Simulation summary

monoclinic YLa$_2$F$_3$At$_6$ (space group Cm, monoclinic) was studied in r²SCAN+rVV10, where its effective mass of electrons equals 0.93 mₑ. Within PBEsol, tetragonal AgCsTe (space group P4/nmm, tetragonal) is found to have an effective mass of electrons of 0.21 mₑ. rhombohedral Al$_2$In$_5$Sb$_7$ (space group R3m, rhombohedral) was studied in r²SCAN, where its effective mass of electrons equals 0.03 mₑ. Within optPBE-vdW, orthorhombic AgMgCsSe$_2$ (space group Cmme, orthorhombic) is found to have an effective mass of electrons of 0.32 mₑ. Within PBEsol, monoclinic CaBa$_2$B$_2$S$_6$ (space group C2/m, monoclinic) is found to have an effective mass of electrons of 0.80 mₑ. tetragonal Ga$_4$As$_2$PSb (space group I$\bar{4}$, tetragonal) was studied in AM05, where its effective mass of electrons equals 0.03 mₑ. Within GFN1-xTB (tight binding), B2NP (space group Pmn21) (remark: doubtful) is found to have an effective mass of electrons of 1.65 mₑ. Within LDA, orthorhombic Al$_2$In$_2$AsSb$_3$ (space group Pmm2, orthorhombic) (remark: doubtful) is found to have an effective mass of electrons of 0.04 mₑ. cubic Na$_8$Se$_3$O (space group Pm$\bar{3}$m, cubic) was studied in LDA, where its effective mass of electrons equals 0.23 mₑ. tetragonal Al$_4$ScN$_5$ (space group I4/m, tetragonal) was studied in TASK, where its effective mass of electrons equals 0.47 mₑ. Within HSE06, Ca2MgCrO6 (space group I4/m) is found to have an effective mass of electrons of 1.13 mₑ. BeCd2Se3 (space group P3m1) was studied in AM05, where its effective mass of electrons equals 0.11 mₑ. Pb3SSeTe (space group P3m1, No. 156) was studied in GLLB-SC, where its effective mass of electrons equals 0.16 mₑ. CsK2LiCl4 (space group Cmmm) was studied in HLE16, where its effective mass of electrons equals 0.66 mₑ. Within TASK, CsAuO2 (space group C2/m) (remark: doubtful) is found to have an effective mass of electrons of 2.18 mₑ. Within TASK, CuAl3P2Se2 (space group P-4m2) is found to have an effective mass of electrons of 0.41 mₑ. Within PBEsol, monoclinic AgLi$_3$Ge$_2$O$_6$ (space group P2$_1$, monoclinic) is found to have an effective mass of electrons of 0.46 mₑ. Within HISS, RbKH2I4 (space group I222) (remark: doubtful) is found to have an effective mass of electrons of 0.31 mₑ. rhombohedral zinc cyanamide (space group R$\bar{3}$m, rhombohedral) was studied in r²SCAN, where its effective mass of electrons equals 0.67 mₑ. hexagonal CdSrOTe (space group P6$_3$mc, hexagonal) was studied in PBEsol, where its effective mass of electrons equals 0.17 mₑ. Within HSE06+D3(BJ), hexagonal GdHBr$_2$ (space group P6$_3$/mmc, hexagonal) is found to have an effective mass of electrons of 0.90 mₑ. Within MGGAC, tetragonal AuK$_2$H$_5$ (space group I4mm, tetragonal) is found to have an effective mass of electrons of 0.73 mₑ. monoclinic Cd$_2$SnTl$_2$Te$_4$ (space group C2/m, monoclinic) was studied in PBEsol, where its effective mass of electrons equals 0.15 mₑ. Within PBEsol+SOC, tetragonal SnBeLi$_2$S$_4$ (space group I$\bar{4}$, tetragonal) is found to have an effective mass of electrons of 0.43 mₑ. Within AM05, triclinic BiHgKBr$_3$Cl$_3$ (space group P1, triclinic) is found to have an effective mass of electrons of 0.87 mₑ. rhombohedral CuSCO$_3$F$_3$ (space group R$\bar{3}$, rhombohedral) was studied in LDA, where its effective mass of electrons equals 1.03 mₑ. rhombohedral Mg$_5$Se$_2$Te$_3$ (space group R3m, rhombohedral) was studied in HISS, where its effective mass of electrons equals 0.23 mₑ. Within r²SCAN+rVV10+SOC, rhombohedral HgCaBr$_2$ (space group R$\bar{3}$m, rhombohedral) is found to have an effective mass of electrons of 0.50 mₑ. trigonal TiInNaF$_6$ (space group P312, trigonal) was studied in r²SCAN (remark: doubtful), where its effective mass of electrons equals 5.85 mₑ. Be3CdSeTe3 (space group R3m) was studied in r²SCAN+rVV10, where its effective mass of electrons equals 0.37 mₑ. Within mTASK, trigonal PbRaSO$_6$ (space group P312, trigonal) is found to have an effective mass of electrons of 0.59 mₑ. Within r²SCAN, tetragonal Zr$_3$Ca$_4$O$_{10}$ (space group I4/mmm, tetragonal) is found to have an effective mass of electrons of 0.55 mₑ.